DFT results

Si on the Hf sublattice at the (011) twin boundary of monoclinic HfO2, Hf site at 0.4 Å from the boundary plane, net charge 0, 1 solute/1.13 nm² by DFT-r2SCAN (remark: not checked against measurements) -> bulk-to-segregation-site energy difference for the solute, substitutional in bulk HfO2 as reference (negative = exothermic segregation) -2.00 eV